Relaxed structures from a DFT study of the reaction O-AlMeCl* + NH3 → O-AlMe(NH2)* + HCl (co-reactant's ligand exchange; following O-H* + AlMe2Cl → O-AlMeCl* + CH4; the grafted Al is bonded to one O and one OH of the surface) on α-cristobalite SiO2(101) with 4.9 single silanols per nm²

They can include metastable forms, forms that only their symmetry keeps from distorting, and reference structures, such as a clean host or a free molecule. Many lattices were held, and may come from another functional. Learned potentials proposed many of the starting structures, and made any amorphous part.

A slab (1 Al, 1 C, 1 Cl, 21 H, 1 N, 64 O and 32 Si atoms), relaxed in r2SCAN+rVV10 with the first 40 atoms held:
121
Lattice="12.8567 0 0 -2.0524 12.6918 0 0 0 25" pbc="T T F"
H 7.08 2.814 6
H 3.353 5.987 6
H -0.375 9.16 6
H 8.755 12.333 6
H 1.73 0.184 6.474
H 10.859 3.357 6.474
H 7.132 6.53 6.474
H 3.405 9.703 6.474
O 5.86 1.102 7.332
O 2.133 4.275 7.332
O 11.262 7.448 7.332
O 7.535 10.621 7.332
Si 6.589 2.542 7.355
Si 2.862 5.715 7.355
Si -0.866 8.888 7.355
Si 8.264 12.061 7.355
Si 2.254 0.295 7.843
O 9.267 0.518 7.774
Si 11.383 3.467 7.843
O 5.539 3.691 7.774
Si 7.656 6.64 7.843
O 1.812 6.864 7.774
Si 3.929 9.813 7.843
O 10.941 10.037 7.774
O 0 2.816 7.898
O 9.129 5.989 7.898
O 5.402 9.162 7.898
O 1.675 12.335 7.898
Si 5.232 0.017 8.345
O 2.383 1.84 8.29
Si 1.505 3.19 8.345
O 11.512 5.013 8.29
Si 10.634 6.363 8.345
O 7.785 8.186 8.29
Si 6.907 9.536 8.345
O 4.058 11.358 8.29
O 7.806 2.577 8.414
O 4.078 5.75 8.414
O 0.351 8.923 8.414
O 9.481 12.096 8.414
Si 9.105 1.718 8.86
O 10.407 2.675 8.866
Si 5.379 4.894 8.853
O 6.682 5.849 8.865
Si 1.651 8.065 8.85
O 2.953 9.02 8.865
Si 10.782 11.238 8.855
O -0.776 12.198 8.865
O 5.22 0.677 9.818
O 1.513 3.834 9.821
O 10.654 7.005 9.823
O 6.941 10.194 9.814
O 1.455 7.468 10.337
O 8.918 1.149 10.366
O 5.192 4.336 10.358
O 10.606 10.655 10.353
O 0.023 2.19 11.241
O 9.196 5.339 11.239
O 5.454 8.535 11.195
Si 6.249 9.947 11.243
O 1.694 11.74 11.247
Si 4.543 0.455 11.267
Si 0.817 3.604 11.252
Si 9.97 6.765 11.258
O 3.556 1.684 11.622
O -0.193 4.825 11.57
O 8.949 7.975 11.577
O 5.224 11.152 11.562
Si 9.364 1.35 11.915
Si 5.651 4.57 11.895
Si 1.922 7.719 11.869
Si 11.072 10.874 11.892
O 3.394 7.109 12.132
O 10.84 0.759 12.191
O 7.115 3.955 12.167
O 2.047 9.287 12.198
O -0.317 10.279 12.181
O 9.465 2.916 12.296
O 5.781 6.14 12.261
Si 4.937 7.512 12.349
O -1.694 12.448 12.25
O 5.737 0.471 12.362
Si 12.393 1.138 12.385
O 1.964 3.632 12.39
Si 8.667 4.316 12.391
O 11.125 6.804 12.394
O 7.401 9.963 12.38
Si 1.243 10.681 12.406
Si -0.404 5.941 12.729
Si 8.726 9.097 12.728
Si 4.969 12.263 12.713
Si 3.311 2.814 12.764
O 4.578 3.816 12.839
O 0.867 6.938 12.821
O 9.999 10.092 12.828
O 8.313 0.537 12.85
O -0.188 1.81 13.849
O 8.914 5.024 13.841
O 5.165 8.248 13.793
O 1.582 11.305 13.826
H 0.746 1.859 14.106
O -0.749 5.214 14.147
O 8.377 8.367 14.144
H 4.868 10.525 14.145
O 4.569 11.447 14.092
O 2.949 2.161 14.205
H 9.825 4.986 14.168
H 6.064 8.192 14.151
H -0.334 4.363 14.329
H 8.712 7.471 14.275
H 3.691 1.794 14.73
Al 2.523 11.5 15.278
H 3.46 9.131 15.62
Cl 5.236 0.848 15.775
H 0.246 12.561 15.835
C 3.241 9.983 16.274
H 0.177 10.996 16.306
N 0.765 11.826 16.31
H 4.179 10.239 16.779
H 2.561 9.61 17.049
H 0.893 12.116 17.275

A slab (1 Al, 1 C, 1 Cl, 21 H, 1 N, 64 O and 32 Si atoms), relaxed in r2SCAN+rVV10 with the first 40 atoms held:
121
Lattice="12.8567 0 0 -2.0524 12.6918 0 0 0 25" pbc="T T F"
H 7.08 2.814 6
H 3.353 5.987 6
H -0.375 9.16 6
H 8.755 12.333 6
H 1.73 0.184 6.474
H 10.859 3.357 6.474
H 7.132 6.53 6.474
H 3.405 9.703 6.474
O 5.86 1.102 7.332
O 2.133 4.275 7.332
O 11.262 7.448 7.332
O 7.535 10.621 7.332
Si 6.589 2.542 7.355
Si 2.862 5.715 7.355
Si -0.866 8.888 7.355
Si 8.264 12.061 7.355
Si 2.254 0.295 7.843
O 9.267 0.518 7.774
Si 11.383 3.467 7.843
O 5.539 3.691 7.774
Si 7.656 6.64 7.843
O 1.812 6.864 7.774
Si 3.929 9.813 7.843
O 10.941 10.037 7.774
O 0 2.816 7.898
O 9.129 5.989 7.898
O 5.402 9.162 7.898
O 1.675 12.335 7.898
Si 5.232 0.017 8.345
O 2.383 1.84 8.29
Si 1.505 3.19 8.345
O 11.512 5.013 8.29
Si 10.634 6.363 8.345
O 7.785 8.186 8.29
Si 6.907 9.536 8.345
O 4.058 11.358 8.29
O 7.806 2.577 8.414
O 4.078 5.75 8.414
O 0.351 8.923 8.414
O 9.481 12.096 8.414
Si 9.104 1.72 8.848
Si 5.382 4.896 8.849
O 10.41 2.672 8.867
O 6.683 5.851 8.864
Si 1.65 8.065 8.857
O 2.955 9.02 8.865
Si 10.774 11.237 8.851
O -0.774 12.188 8.869
O 5.238 0.626 9.847
O 1.542 3.8 9.839
O 10.679 7.011 9.819
O 6.948 10.187 9.818
O 8.885 1.149 10.342
O 10.514 10.661 10.336
O 5.214 4.332 10.353
O 1.465 7.486 10.355
O 9.286 5.281 11.205
O 5.492 8.495 11.191
Si 4.605 0.378 11.315
O 0.117 2.117 11.278
Si 0.899 3.536 11.292
Si 10.027 6.722 11.258
Si 6.285 9.906 11.253
O 1.753 11.667 11.306
O -0.13 4.738 11.625
O 8.968 7.889 11.607
O 5.26 11.1 11.61
O 3.618 1.605 11.687
Si 9.418 1.323 11.859
Si 5.722 4.553 11.875
Si 1.947 7.689 11.892
Si 11.053 10.798 11.855
O 10.882 0.669 12.015
O -0.336 10.149 11.952
O 7.192 3.932 12.112
O 3.43 7.084 12.112
O 9.558 2.878 12.278
O 5.832 6.116 12.269
Si 4.971 7.48 12.35
O 2.045 9.244 12.299
O -1.671 12.351 12.301
O 5.791 0.384 12.427
Si 12.415 1.046 12.361
O 2.058 3.563 12.422
Si 8.746 4.272 12.359
O 11.188 6.752 12.384
O 7.443 9.904 12.381
Si 1.16 10.602 12.39
Si 8.749 9.021 12.747
O 8.382 0.548 12.83
Si 3.422 2.773 12.795
O 4.679 3.78 12.831
Si -0.356 5.88 12.753
O 0.921 6.865 12.839
O 10.032 10 12.832
Si 5.075 12.227 12.753
O -0.259 1.752 13.818
O 8.973 4.982 13.812
O 5.182 8.215 13.796
O 1.211 11.239 13.839
H 9.883 4.953 14.145
H 6.087 8.179 14.143
O -0.726 5.17 14.174
O 8.383 8.3 14.162
H 4.905 10.54 14.207
O 4.883 11.508 14.21
O 3.334 2.177 14.306
H -0.329 4.308 14.348
H 8.703 7.398 14.287
H 0.015 1.176 14.548
H 2.516 1.746 14.6
H 4.509 0.909 15.21
H 3.506 12.319 15.305
Al 1.144 11.508 15.531
N 4.718 0.045 15.727
Cl 1.517 0.155 15.996
H 2.171 9.386 16.519
H 4.944 0.308 16.682
H 0.424 9.368 16.717
C 1.306 10.017 16.756
H 1.412 10.337 17.798

A slab (1 Al, 1 C, 1 Cl, 21 H, 1 N, 64 O and 32 Si atoms), relaxed in r2SCAN+rVV10 with the first 40 atoms held:
121
Lattice="12.8567 0 0 -2.0524 12.6918 0 0 0 25" pbc="T T F"
H 7.08 2.814 6
H 3.353 5.987 6
H -0.375 9.16 6
H 8.755 12.333 6
H 1.73 0.184 6.474
H 10.859 3.357 6.474
H 7.132 6.53 6.474
H 3.405 9.703 6.474
O 5.86 1.102 7.332
O 2.133 4.275 7.332
O 11.262 7.448 7.332
O 7.535 10.621 7.332
Si 6.589 2.542 7.355
Si 2.862 5.715 7.355
Si -0.866 8.888 7.355
Si 8.264 12.061 7.355
Si 2.254 0.295 7.843
O 9.267 0.518 7.774
Si 11.383 3.467 7.843
O 5.539 3.691 7.774
Si 7.656 6.64 7.843
O 1.812 6.864 7.774
Si 3.929 9.813 7.843
O 10.941 10.037 7.774
O 0 2.816 7.898
O 9.129 5.989 7.898
O 5.402 9.162 7.898
O 1.675 12.335 7.898
Si 5.232 0.017 8.345
O 2.383 1.84 8.29
Si 1.505 3.19 8.345
O 11.512 5.013 8.29
Si 10.634 6.363 8.345
O 7.785 8.186 8.29
Si 6.907 9.536 8.345
O 4.058 11.358 8.29
O 7.806 2.577 8.414
O 4.078 5.75 8.414
O 0.351 8.923 8.414
O 9.481 12.096 8.414
Si 9.11 1.721 8.849
O 10.409 2.679 8.864
Si 5.378 4.891 8.851
O 6.679 5.85 8.866
Si 1.651 8.067 8.852
O 2.956 9.019 8.868
Si 10.775 11.237 8.851
O -0.772 12.186 8.868
O 5.237 0.635 9.839
O 1.544 3.84 9.818
O 10.687 7.014 9.817
O 6.903 10.172 9.833
O 5.196 4.292 10.342
O 10.515 10.663 10.337
O 8.95 1.151 10.352
O 1.459 7.493 10.353
O 0.178 2.1 11.221
O 9.224 5.328 11.187
Si 4.62 0.386 11.311
Si 0.902 3.549 11.262
Si 10.015 6.74 11.25
O 5.495 8.517 11.299
Si 6.292 9.929 11.305
O 1.817 11.645 11.32
O -0.158 4.72 11.607
O 8.99 7.934 11.595
O 3.592 1.581 11.676
O 5.293 11.131 11.708
Si 11.08 10.812 11.846
Si 9.469 1.379 11.871
Si 5.7 4.499 11.867
Si 1.938 7.665 11.888
O -0.306 10.16 11.916
O 10.934 0.753 12.112
O 7.179 3.894 12.097
O 3.417 7.054 12.114
O 9.59 2.946 12.247
O 5.814 6.069 12.225
Si 8.719 4.3 12.339
O 2.044 9.211 12.348
O -1.628 12.365 12.272
O 5.819 0.456 12.399
Si 12.492 1.077 12.367
O 2.068 3.608 12.377
O 11.17 6.732 12.383
Si 4.962 7.429 12.379
O 7.486 9.938 12.392
Si 1.182 10.596 12.389
Si -0.376 5.854 12.743
O 8.418 0.625 12.832
Si 3.377 2.746 12.786
O 4.669 3.72 12.839
O 0.904 6.843 12.832
Si 8.784 9.048 12.755
O 10.076 10.019 12.842
Si 5.099 12.317 12.789
O -0.129 1.777 13.822
O 8.926 5.018 13.793
O 1.217 11.219 13.849
O 5.122 8.028 13.887
H 0.781 1.745 14.158
O 2.984 2.141 14.238
H 9.824 4.962 14.151
O -0.727 5.142 14.168
H 6.031 8.177 14.185
O 8.432 8.308 14.162
H -0.382 4.251 14.306
H 8.713 7.387 14.251
O 4.902 11.65 14.263
H 3.591 1.559 14.721
H 2.864 8.894 14.834
H 3.898 10.141 14.922
H 4.461 12.226 14.912
N 3.094 9.71 15.4
Al 1.603 10.999 15.51
Cl 4.701 0.119 16.175
H 3.433 9.354 16.29
H -0.116 9.358 16.449
C 0.251 10.351 16.734
H -0.622 11.012 16.747
H 0.608 10.281 17.767

A slab (1 Al, 1 C, 1 Cl, 21 H, 1 N, 64 O and 32 Si atoms), relaxed in r2SCAN+rVV10 with the first 40 atoms held:
121
Lattice="12.8567 0 0 -2.0524 12.6918 0 0 0 25" pbc="T T F"
H 7.08 2.814 6
H 3.353 5.987 6
H -0.375 9.16 6
H 8.755 12.333 6
H 1.73 0.184 6.474
H 10.859 3.357 6.474
H 7.132 6.53 6.474
H 3.405 9.703 6.474
O 5.86 1.102 7.332
O 2.133 4.275 7.332
O 11.262 7.448 7.332
O 7.535 10.621 7.332
Si 6.589 2.542 7.355
Si 2.862 5.715 7.355
Si -0.866 8.888 7.355
Si 8.264 12.061 7.355
Si 2.254 0.295 7.843
O 9.267 0.518 7.774
Si 11.383 3.467 7.843
O 5.539 3.691 7.774
Si 7.656 6.64 7.843
O 1.812 6.864 7.774
Si 3.929 9.813 7.843
O 10.941 10.037 7.774
O 0 2.816 7.898
O 9.129 5.989 7.898
O 5.402 9.162 7.898
O 1.675 12.335 7.898
Si 5.232 0.017 8.345
O 2.383 1.84 8.29
Si 1.505 3.19 8.345
O 11.512 5.013 8.29
Si 10.634 6.363 8.345
O 7.785 8.186 8.29
Si 6.907 9.536 8.345
O 4.058 11.358 8.29
O 7.806 2.577 8.414
O 4.078 5.75 8.414
O 0.351 8.923 8.414
O 9.481 12.096 8.414
Si 1.647 8.064 8.846
Si 10.776 11.24 8.84
Si 9.108 1.719 8.854
O 10.408 2.677 8.863
Si 5.378 4.893 8.858
O 6.682 5.846 8.865
O 2.954 9.015 8.87
O -0.772 12.188 8.869
O 5.278 0.639 9.834
O 1.555 3.838 9.82
O 10.664 7.006 9.825
O 6.933 10.152 9.839
O 1.409 7.465 10.328
O 10.525 10.657 10.324
O 8.948 1.136 10.351
O 5.18 4.346 10.368
O 0.156 2.12 11.216
O 9.246 5.321 11.243
Si 4.676 0.383 11.308
Si 0.916 3.547 11.265
Si 10.016 6.74 11.275
O 5.558 8.468 11.302
Si 6.331 9.894 11.315
O 1.842 11.66 11.301
O 3.641 1.579 11.647
O -0.121 4.736 11.62
O 9.006 7.939 11.649
O 5.31 11.087 11.689
Si 1.946 7.657 11.838
Si -1.729 10.839 11.807
Si 9.456 1.347 11.878
Si 5.686 4.523 11.901
O -0.269 10.166 11.891
O 3.408 6.997 11.99
O 10.936 0.734 12.102
O 7.163 3.903 12.081
O 2.087 9.207 12.247
O -1.586 12.391 12.225
O 9.565 2.915 12.252
O 5.782 6.074 12.349
Si 1.237 10.588 12.349
O 5.849 0.407 12.415
Si 12.488 1.079 12.352
O 2.076 3.578 12.389
Si 8.703 4.275 12.367
O 11.199 6.751 12.385
Si 4.917 7.441 12.379
O 7.525 9.917 12.412
Si -0.354 5.869 12.742
O 8.427 0.571 12.841
Si 3.394 2.716 12.77
O 0.904 6.897 12.839
Si 8.853 9.08 12.793
O 10.153 10.056 12.842
Si 5.119 12.242 12.818
O 4.662 3.712 12.859
O -0.128 1.751 13.817
O 8.852 4.945 13.839
O 5.009 8.185 13.819
O 1.254 11.144 13.845
H 0.785 1.72 14.143
O 3.009 2.031 14.198
H 9.746 5.011 14.199
O -0.682 5.204 14.191
H -0.021 8.308 14.252
O 8.808 8.447 14.282
O 4.936 11.611 14.291
H -0.328 4.326 14.374
H 8.205 7.715 14.445
H 4.253 8.163 14.426
H -1.257 9.368 14.439
H 4.878 10.654 14.375
H 3.501 1.246 14.465
N -0.418 8.999 14.895
Al 0.986 10.343 15.364
H -0.735 8.475 15.709
Cl 2.588 8.946 15.822
H -0.565 11.978 16.562
C 0.368 11.462 16.818
H 1.102 12.237 17.068
H 0.186 10.902 17.742

A slab (1 Al, 1 C, 1 Cl, 21 H, 1 N, 64 O and 32 Si atoms), relaxed in r2SCAN+rVV10 with the first 40 atoms held:
121
Lattice="12.8567 0 0 -2.0524 12.6918 0 0 0 25" pbc="T T F"
H 7.08 2.814 6
H 3.353 5.987 6
H -0.375 9.16 6
H 8.755 12.333 6
H 1.73 0.184 6.474
H 10.859 3.357 6.474
H 7.132 6.53 6.474
H 3.405 9.703 6.474
O 5.86 1.102 7.332
O 2.133 4.275 7.332
O 11.262 7.448 7.332
O 7.535 10.621 7.332
Si 6.589 2.542 7.355
Si 2.862 5.715 7.355
Si -0.866 8.888 7.355
Si 8.264 12.061 7.355
Si 2.254 0.294 7.843
O 9.266 0.518 7.774
Si 11.383 3.467 7.843
O 5.539 3.691 7.774
Si 7.656 6.64 7.843
O 1.812 6.864 7.774
Si 3.929 9.813 7.843
O 10.942 10.037 7.774
O 0 2.816 7.898
O 9.129 5.989 7.898
O 5.402 9.162 7.898
O 1.675 12.335 7.898
Si 5.232 0.017 8.345
O 2.383 1.84 8.29
Si 1.505 3.19 8.345
O 11.512 5.013 8.29
Si 10.634 6.363 8.345
O 7.785 8.186 8.29
Si 6.907 9.536 8.345
O 4.058 11.358 8.29
O 7.806 2.577 8.414
O 4.078 5.75 8.414
O 0.351 8.923 8.414
O 9.48 12.096 8.414
Si 10.773 11.236 8.837
Si 9.112 1.72 8.855
O 10.41 2.68 8.865
Si 5.378 4.892 8.857
O 6.681 5.847 8.866
Si 1.651 8.066 8.852
O 2.956 9.02 8.867
O -0.777 12.188 8.872
O 5.244 0.647 9.836
O 1.516 3.845 9.817
O 10.687 7.017 9.817
O 6.928 10.17 9.83
O 1.451 7.488 10.346
O 10.496 10.615 10.303
O 8.984 1.147 10.363
O 5.193 4.318 10.359
O 9.245 5.332 11.204
Si 4.632 0.393 11.311
O 0.181 2.157 11.317
Si 0.913 3.604 11.286
Si 10.025 6.748 11.255
O 5.549 8.516 11.323
Si 6.315 9.942 11.305
O 1.792 11.673 11.29
O 9.003 7.948 11.602
O 3.616 1.597 11.69
O -0.132 4.777 11.656
O 5.313 11.15 11.665
Si 11.104 10.787 11.781
Si 9.481 1.369 11.892
Si 5.712 4.518 11.884
Si 1.977 7.694 11.865
O -0.293 10.122 11.865
O 3.443 7.05 12.044
O 7.192 3.903 12.081
O 10.954 0.753 12.17
O -1.602 12.347 12.171
O 9.596 2.939 12.26
Si 8.729 4.297 12.347
O 5.828 6.079 12.274
O 2.1 9.251 12.266
Si 1.193 10.593 12.345
O 5.817 0.412 12.41
Si 12.522 1.054 12.382
O 2.116 3.67 12.357
O 11.178 6.766 12.39
Si 4.967 7.444 12.396
O 7.522 9.968 12.391
O 8.429 0.608 12.844
Si 3.395 2.771 12.784
Si -0.345 5.939 12.77
O 0.939 6.914 12.837
Si 8.808 9.066 12.754
O 10.113 10.045 12.845
Si 5.113 12.294 12.805
O 4.701 3.719 12.865
O 8.92 5.014 13.802
O 1.171 11.217 13.807
O -0.009 1.543 13.91
O 5.027 8.057 13.896
H 0.907 1.839 14.072
O 2.9 2.187 14.217
H 9.796 4.919 14.202
O -0.699 5.305 14.227
O 8.534 8.364 14.194
H 8.718 7.418 14.26
H 5.888 8.294 14.258
O 5.007 11.668 14.291
H 4.232 11.14 14.501
H -0.023 4.807 14.694
H 10.945 10.849 14.713
H 3.385 1.546 14.762
H -1.571 12.445 14.869
N -1.381 11.521 15.275
Al 0.552 11.059 15.412
H 0.13 8.552 15.6
C 0.632 9.3 16.226
H -1.806 11.523 16.201
H 1.667 8.96 16.344
Cl 3.35 0.046 16.545
H 0.171 9.254 17.219

A slab (1 Al, 1 C, 20 H, 1 N, 64 O and 32 Si atoms), relaxed in r2SCAN+rVV10 with the first 40 atoms held:
119
Lattice="12.8567 0 0 -2.0524 12.6918 0 0 0 25" pbc="T T F"
H 7.08 2.814 6
H 3.353 5.987 6
H -0.375 9.16 6
H 8.755 12.333 6
H 1.73 0.184 6.474
H 10.859 3.357 6.474
H 7.132 6.53 6.474
H 3.405 9.703 6.474
O 5.86 1.102 7.332
O 2.133 4.275 7.332
O 11.262 7.448 7.332
O 7.535 10.621 7.332
Si 6.589 2.542 7.355
Si 2.862 5.715 7.355
Si -0.866 8.888 7.355
Si 8.264 12.061 7.355
Si 2.254 0.295 7.843
O 9.267 0.518 7.774
Si 11.383 3.467 7.843
O 5.539 3.691 7.774
Si 7.656 6.64 7.843
O 1.812 6.864 7.774
Si 3.929 9.813 7.843
O 10.941 10.037 7.774
O 0 2.816 7.898
O 9.129 5.989 7.898
O 5.402 9.162 7.898
O 1.675 12.335 7.898
Si 5.232 0.017 8.345
O 2.383 1.84 8.29
Si 1.505 3.19 8.345
O 11.512 5.013 8.29
Si 10.634 6.363 8.345
O 7.785 8.186 8.29
Si 6.907 9.536 8.345
O 4.058 11.358 8.29
O 7.806 2.577 8.414
O 4.078 5.75 8.414
O 0.351 8.923 8.414
O 9.481 12.096 8.414
Si 9.107 1.719 8.855
O 10.407 2.676 8.867
Si 5.378 4.894 8.858
O 6.681 5.849 8.864
Si 1.65 8.064 8.85
O 2.954 9.02 8.865
Si 10.783 11.236 8.856
O -0.776 12.197 8.863
O 5.224 0.673 9.821
O 1.51 3.846 9.814
O 10.643 7.006 9.825
O 6.94 10.188 9.818
O 1.453 7.46 10.334
O 8.929 1.143 10.362
O 5.191 4.349 10.369
O 10.608 10.647 10.35
O 0.027 2.217 11.246
O 9.162 5.367 11.249
O 5.446 8.526 11.202
Si 6.248 9.93 11.242
O 1.671 11.756 11.248
Si 4.51 0.474 11.255
Si 0.823 3.631 11.253
Si 9.957 6.782 11.262
O 3.548 1.715 11.597
O -0.194 4.851 11.558
O 8.942 8 11.58
O 5.213 11.141 11.552
Si 9.389 1.374 11.902
Si 5.628 4.57 11.916
Si 1.906 7.728 11.866
Si 11.068 10.887 11.89
O 3.378 7.12 12.145
O 10.854 0.791 12.21
O 7.099 3.964 12.191
O 2.039 9.301 12.164
O -0.328 10.284 12.193
O -1.69 12.464 12.213
O 9.455 2.938 12.275
O 5.755 6.14 12.298
O 5.719 0.479 12.359
Si 12.42 1.159 12.394
O 1.975 3.679 12.379
Si 8.651 4.334 12.398
O 11.105 6.81 12.401
Si 4.918 7.516 12.366
O 7.381 9.971 12.393
Si 1.229 10.687 12.409
Si 4.98 12.298 12.639
Si -0.415 5.954 12.728
Si 8.721 9.117 12.737
O 8.316 0.554 12.829
Si 3.282 2.806 12.789
O 0.846 6.962 12.823
O 9.981 10.122 12.824
O 4.57 3.799 12.858
O 5.148 8.286 13.797
O 1.615 11.292 13.824
O -0.139 1.813 13.853
O 8.916 5.012 13.856
H 0.793 1.793 14.139
O -0.759 5.214 14.139
O 4.556 11.497 14.066
O 2.913 2.11 14.182
H 9.834 4.979 14.167
H 6.039 8.196 14.168
O 8.366 8.393 14.152
H 4.898 10.588 14.154
H -0.311 4.382 14.332
H 8.767 7.534 14.329
H 3.638 1.555 14.686
Al 2.825 11.673 15.005
H 5.616 1.355 15.056
N 4.842 0.789 15.393
H 3.161 9.363 16.059
H 4.769 1.001 16.384
C 3.035 10.383 16.442
H 2.151 10.357 17.089
H 3.893 10.594 17.09

A slab (1 Al, 1 C, 20 H, 1 N, 64 O and 32 Si atoms), relaxed in r2SCAN+rVV10 with the first 40 atoms held:
119
Lattice="12.8567 0 0 -2.0524 12.6918 0 0 0 25" pbc="T T F"
H 7.08 2.814 6
H 3.353 5.987 6
H -0.375 9.16 6
H 8.755 12.333 6
H 1.73 0.184 6.474
H 10.859 3.357 6.474
H 7.132 6.53 6.474
H 3.405 9.703 6.474
O 5.86 1.102 7.332
O 2.133 4.275 7.332
O 11.262 7.448 7.332
O 7.535 10.621 7.332
Si 6.589 2.542 7.355
Si 2.862 5.715 7.355
Si -0.866 8.888 7.355
Si 8.264 12.061 7.355
Si 2.254 0.295 7.843
O 9.267 0.518 7.774
Si 11.383 3.467 7.843
O 5.539 3.691 7.774
Si 7.656 6.64 7.843
O 1.812 6.864 7.774
Si 3.929 9.813 7.843
O 10.941 10.037 7.774
O 0 2.816 7.898
O 9.129 5.989 7.898
O 5.402 9.162 7.898
O 1.675 12.335 7.898
Si 5.232 0.017 8.345
O 2.383 1.84 8.29
Si 1.505 3.19 8.345
O 11.512 5.013 8.29
Si 10.634 6.363 8.345
O 7.785 8.186 8.29
Si 6.907 9.536 8.345
O 4.058 11.358 8.29
O 7.806 2.577 8.414
O 4.078 5.75 8.414
O 0.351 8.923 8.414
O 9.481 12.096 8.414
Si 1.645 8.063 8.846
Si 9.107 1.72 8.856
O 10.408 2.675 8.866
Si 5.377 4.895 8.859
O 6.682 5.848 8.865
O 2.955 9.013 8.868
Si 10.784 11.237 8.855
O -0.775 12.198 8.863
O 5.235 0.669 9.822
O 1.529 3.844 9.814
O 10.648 7.007 9.823
O 6.953 10.152 9.836
O 1.392 7.457 10.318
O 10.619 10.653 10.349
O 8.929 1.152 10.367
O 5.183 4.37 10.378
O 0.056 2.184 11.217
Si 0.847 3.599 11.25
O 9.186 5.348 11.238
O 1.739 11.695 11.235
Si 4.541 0.432 11.26
Si 9.976 6.767 11.265
O 5.471 8.507 11.265
Si 6.301 9.897 11.281
O 3.554 1.648 11.621
O -0.181 4.805 11.566
O 8.961 7.975 11.605
O 5.271 11.117 11.579
Si 1.892 7.676 11.838
Si 9.405 1.374 11.904
Si 5.626 4.556 11.927
Si -1.758 10.883 11.885
O 3.361 7.019 12.007
O 10.874 0.785 12.185
O 7.107 3.962 12.166
O 2.059 9.237 12.182
O -0.295 10.271 12.162
O -1.656 12.457 12.225
O 9.465 2.935 12.297
O 5.753 0.451 12.358
Si 12.439 1.146 12.378
O 1.997 3.631 12.379
Si 8.656 4.331 12.39
O 5.722 6.113 12.383
O 11.134 6.777 12.393
Si 4.863 7.48 12.357
O 7.429 9.921 12.433
Si 1.267 10.64 12.398
Si 5.02 12.282 12.65
Si -0.404 5.906 12.735
O 8.346 0.55 12.84
Si 3.297 2.755 12.797
O 0.867 6.906 12.829
Si 8.787 9.087 12.782
O 10.018 10.131 12.821
O 4.589 3.744 12.859
O -0.137 1.83 13.829
O 8.881 5.034 13.845
O 4.961 8.316 13.766
O 1.649 11.255 13.81
H 0.786 1.789 14.138
O -0.746 5.161 14.143
O 4.598 11.487 14.081
O 2.932 2.079 14.203
H 9.795 5.043 14.168
H 8.57 7.417 14.246
O 8.639 8.379 14.227
H 4.967 10.588 14.171
H -0.376 4.28 14.282
H 4.75 7.858 14.585
H 3.644 1.512 14.697
Al 2.859 11.615 14.996
H 5.634 1.293 15.127
N 4.852 0.719 15.43
H 2.792 9.27 16.022
H 4.747 0.914 16.421
C 3.075 10.265 16.384
H 4.099 10.198 16.772
H 2.435 10.462 17.251

A slab (1 Al, 1 C, 20 H, 1 N, 64 O and 32 Si atoms), relaxed in r2SCAN+rVV10 with the first 40 atoms held:
119
Lattice="12.8567 0 0 -2.0524 12.6918 0 0 0 25" pbc="T T F"
H 7.08 2.814 6
H 3.353 5.987 6
H -0.375 9.16 6
H 8.755 12.333 6
H 1.73 0.184 6.474
H 10.859 3.357 6.474
H 7.132 6.53 6.474
H 3.405 9.703 6.474
O 5.86 1.102 7.332
O 2.133 4.275 7.332
O 11.262 7.448 7.332
O 7.535 10.621 7.332
Si 6.589 2.542 7.355
Si 2.862 5.715 7.355
Si -0.866 8.888 7.355
Si 8.264 12.061 7.355
Si 2.254 0.294 7.843
O 9.266 0.518 7.774
Si 11.383 3.467 7.843
O 5.539 3.691 7.774
Si 7.656 6.64 7.843
O 1.812 6.864 7.774
Si 3.929 9.813 7.843
O 10.942 10.037 7.774
O 0 2.816 7.898
O 9.129 5.989 7.898
O 5.402 9.162 7.898
O 1.675 12.335 7.898
Si 5.232 0.017 8.345
O 2.383 1.84 8.29
Si 1.505 3.19 8.345
O 11.512 5.013 8.29
Si 10.634 6.363 8.345
O 7.785 8.186 8.29
Si 6.907 9.536 8.345
O 4.058 11.358 8.29
O 7.806 2.577 8.414
O 4.078 5.75 8.414
O 0.351 8.923 8.414
O 9.48 12.096 8.414
Si 9.107 1.719 8.856
O 10.407 2.676 8.868
Si 5.378 4.894 8.858
O 6.681 5.849 8.865
Si 1.651 8.064 8.851
O 2.954 9.021 8.866
Si 10.783 11.237 8.856
O -0.776 12.197 8.864
O 5.224 0.674 9.821
O 1.51 3.846 9.814
O 10.641 7.004 9.826
O 6.942 10.191 9.817
O 1.456 7.464 10.336
O 10.609 10.646 10.35
O 8.928 1.141 10.362
O 5.192 4.35 10.369
O 0.017 2.227 11.249
O 5.446 8.53 11.2
Si 6.247 9.935 11.24
O 1.666 11.763 11.248
Si 4.509 0.478 11.255
Si 0.819 3.637 11.252
O 9.155 5.376 11.26
Si 9.954 6.788 11.264
O 5.212 11.146 11.548
O 3.549 1.721 11.598
O -0.193 4.864 11.554
O 8.945 8.012 11.579
Si 9.387 1.375 11.902
Si 5.627 4.573 11.917
Si 1.907 7.737 11.868
Si 11.068 10.893 11.889
O 10.851 0.791 12.213
O 7.096 3.965 12.199
O 3.378 7.129 12.152
O 2.039 9.31 12.166
O -0.33 10.29 12.198
O -1.689 12.472 12.203
O 9.452 2.94 12.27
O 5.754 6.144 12.296
O 5.717 0.48 12.359
Si 12.416 1.163 12.394
O 1.971 3.684 12.379
Si 8.648 4.335 12.404
O 11.103 6.817 12.404
Si 4.919 7.521 12.367
O 7.38 9.979 12.392
Si 1.228 10.694 12.412
Si 4.978 12.299 12.638
Si -0.415 5.963 12.727
Si 8.72 9.128 12.736
O 8.313 0.557 12.83
Si 3.279 2.812 12.788
O 0.844 6.973 12.824
O 9.98 10.134 12.826
O 4.566 3.806 12.859
O 5.155 8.291 13.797
O 1.614 11.302 13.825
O -0.141 1.807 13.856
O 8.913 5.001 13.867
H 0.792 1.792 14.139
O -0.758 5.221 14.137
H 4.893 10.582 14.147
O 4.558 11.495 14.064
O 2.907 2.118 14.182
H 9.833 4.976 14.171
H 6.052 8.208 14.157
O 8.36 8.406 14.152
H -0.298 4.397 14.339
H 8.78 7.56 14.346
H 3.631 1.568 14.685
H 5.617 1.368 15.008
Al 2.827 11.687 15.003
N 4.858 0.804 15.38
H 3.201 9.39 16.055
H 4.82 1.027 16.371
C 3.025 10.401 16.443
H 2.117 10.337 17.054
H 3.85 10.635 17.123
